Simulation summary

## tetragonal CrRu₂Zn(110) surface [P4/mmm], 8.1 Å thick
MVS results
density of states within about 0.2 eV of the Fermi level: 0.917 states/eV per atom

## tetragonal cobalt distannide [I4/mcm], gold replacing cobalt, substitution level 1/8
r²SCAN results
substitution energy: 0.20 eV

## Au4Ag3Sn2 [C2/m], (001) surface, 17.1 Å film
r²SCAN results
density of states within about 0.2 eV of the Fermi level: 0.276 states/eV per atom

## orthorhombic ordered Ga₀.₂Al₀.₈N(001) surface [Immm], 14.4 Å thick
LDA results
electron affinity: 3.62 eV

## trigonal MnHfAs₂ [P3̄m1], neutral carbon at an interstitial site, 32-atom supercell, referenced to the pure elements
MACE-MPA-0 (machine-learned potential) results
formation energy: 1.52 eV

## orthorhombic RuCrO₄ [Cmmm]
r²SCAN results
lattice constant a: 6.363 Å
lattice constant b: 6.464 Å
lattice constant c: 2.934 Å
density: 5.975 g/cm³
mean distance to the nearest neighbour: 1.921 Å
shortest distance between two atoms: 1.916 Å

## Hf₂PtSe₄Te₂, neutral platinum on the selenium site (site 3 of 4) in a sheet, 27-atom supercell, referenced to the pure elements
r²SCAN results
formation energy: 1.70 eV

## trigonal HfMoGe [P31m], neutral germanium vacancy defect (next to 6 Hf and 3 Mo), 27-atom simulation cell
PBEsol results
density of states within about 0.4 eV of the Fermi level: 0.787 states/eV per atom

## rhombohedral PtAg₃(112̄0) surface [R3̄m], 5.6 Å thick
r2SCAN+SOC results
work function: 4.23 eV

## trigonal Ba₃FeBi₂O₉ [P3̄m1], neutral oxygen vacancy defect (next to 1 Fe), 30-atom simulation cell
HSE06 results
density of states within about 0.4 eV of the Fermi level: 0.026 states/eV per atom
spin polarisation near the Fermi level: -6.87 %
net spin moment of the cell: 8 μB
largest spin moment on one atom: 3.982 μB

## tetragonal ordered Sn₀.₅Ge₀.₂₅Si₀.₂₅(110) surface [I4̄2d], 4.3 Å film with H-terminated surfaces
PBEsol results
calculated band gap: 1.67 eV

## hexagonal Hf₄GeC₂Bi [P6̄m2], silicon replacing germanium, substitution level 1/4
r2SCAN+D3(BJ)-ATM+SOC results
density of states within about 0.4 eV of the Fermi level: 0.409 states/eV per atom

## monoclinic HgTl₂SnI₄(010) surface [C2/m], 7.0 Å thick
r²SCAN results
surface energy: 0.19 J/m²

## rhombohedral LiTbSe₂ [R3̄m]
PBEsol results
calculated band gap: 0.20 eV

## Ti4C2GeSn [P-6m2], (11-20) surface, 7.8 Å film
r²SCAN results
mean distance to the nearest neighbour: 2.227 Å
distance between the film's outermost nuclei: 6.699 Å
shortest distance between two atoms: 1.998 Å

## rhombohedral MoSSe [R3m], two-dimensional (2D) nanosheet, 4-layer stack
MACE-MPA-0+D3(BJ) (machine-learned potential) results
cleavage energy: 0.51 J/m²